Calculated properties

Compound  System  Theory  Remark  Activation barrier from the adsorbed reactant [eV]  Reverse activation barrier from the separately adsorbed products [eV]  Energy of the transition state relative to the gas-phase reactant [eV]
*CH3CH2I → *CH2CH2I + *H on Ru(0001) predosed with fluorine to 11.8 atoms nm⁻²  lateral cell area: 1.02 nm²  r2SCAN+rVV10//rev-vdW-DF2  the same calculation in rev-vdW-DF2 missed its lab check on clean surfaces' barriers; the barrier may be far too high, as the path may not begin at the reactant's lowest pose; the top lies below the separated reactants or products  1.61  -0.06  0.18